DFT results

At the r2SCAN level, a missing oxygen atom with 2 added hydrogen atoms near the interface of o-Hf$_{0.5}$Zr$_{0.5}$O$_2$(100) on a-SiO$_2$ (at a depth of 1.9 Å in amorphous SiO$_2$ from interface 1) (remark: one site in one model; shallow levels aren't counted; the passivant doesn't stay bonded at the defect; the defect moves or rebonds away from this site) shows a stable charge state with the Fermi level at the VBM of orthorhombic Hf$_{0.5}$Zr$_{0.5}$O$_2$ of 4 e and a thermodynamically stable charge state at E$_F$ = E$_{CBM}$ of orthorhombic Hf$_{0.5}$Zr$_{0.5}$O$_2$ of -2 e.

At the HSE06 level, an O vacancy near the interface of orthorhombic Hf0.5Zr0.5O2(100) on amorphous Al2O3 (1.3 Å into the amorphous Al2O3 from interface 1, at a site bonded to 3 Al) (remark: one site in one model; shallow levels aren't counted; includes a wider rearrangement of the stack; a lower structure may be missing) shows a stable charge state with the Fermi level at the VBM of orthorhombic Hf$_{0.5}$Zr$_{0.5}$O$_2$ of 2 e and a thermodynamically stable charge state at E$_F$ = E$_{CBM}$ of orthorhombic Hf$_{0.5}$Zr$_{0.5}$O$_2$ of 0.00 e.